At the HISS level, a vanadium dopant on a zirconium site in monoclinic ZrO2 (No. 14) (net magnetization 1 μB (q = +2), 0 μB (q = +1)) (remark: the same atoms are lower as another defect; such values missed their lab check) shows an energy released on relaxing charge state +2 from the equilibrium geometry of charge state +1 to its own of 1.30 eV, a Huang–Rhys factor on the q = +2 potential energy surface, starting from the q = +1 structure of 32, a ħω_eff, charge state q = +2, along the +2/+1 configuration coordinate of 35 meV, an energy released on relaxing charge state +1 from the equilibrium geometry of charge state +2 to its own of 1.42 eV, a Huang–Rhys factor on the q = +1 potential energy surface, starting from the q = +2 structure of 33 and a ħω_eff, charge state q = +1, along the +2/+1 configuration coordinate of 39 meV.
According to r2SCAN on HSE06 geometries, Ga on P's site in zinc-blende GaP (F-43m) (charge +1, spin 3/2, about Td symmetry) (remark: the ground state is unsure) has a net unpaired spin on all gallium atoms combined of 1.93 electrons and a net unpaired spin on all phosphorus atoms combined of 1.07 electrons.
At the DD-PBE0 on HSE06 geometries level, a chromium dopant on a hafnium site (CrHf) in HfZrO4 (hafnium zirconium oxide) (No. 7) (polar orthorhombic phase, Hf and Zr in alternate (001) planes, charge +1, spin 1/2, about C1 symmetry, nucleus: O with 1 Cr at 1.86 Å and 2 Zr at 2.10 to 2.21 Å, 1.86 Å from the atom with the most spin) (remark: may be spin-contaminated) shows a ¹⁷O isotropic hyperfine coupling constant of 0.33 MHz, an anisotropic part b of the ¹⁷O hyperfine interaction (A∥ = a_iso + 2b) of -9.44 MHz, a nuclear quadrupole coupling constant of ¹⁷O of -4.88 MHz and a Voronoi spin population of the atom of 0.028 electrons.
According to r²SCAN, the aluminum-molybdenum pair (AlIn–MoIn) in bixbyite In2O3 (defect charge +3, sites: In (6 × O at 2.18 Å) and In (6 × O at 2.13–2.23 Å)) (remark: such values missed their lab check) has an initial-state shift in O 1s core-electron binding energy (ΔCEBE) from its perfect-crystal value, for a single atom 1.0 Å from the defect center of 2.17 eV, an initial-state shift in O 1s core-electron binding energy (ΔCEBE) from its perfect-crystal value, for a single atom 2.3 Å from the defect center of 0.83 eV, an initial-state shift in O 1s core-electron binding energy (ΔCEBE) from its perfect-crystal value, for a single atom 2.4 Å from the defect center of 2.18 eV, an initial-state O 1s BE shift vs. pristine bulk (one atom at 2.5 Å from the defect center, lower-valued of 2 distinct environments there) of 0.73 eV, an initial-state O 1s core-level shift (CLS, binding-energy scale) from pristine bulk for one atom in the shell 2.5 Å from the defect center, higher in value of the shell's 2 site classes of 2.10 eV and an initial-state shift in O 1s core-electron binding energy (ΔCEBE) from its perfect-crystal value, for a single atom 2.7 Å from the defect center of 0.83 eV.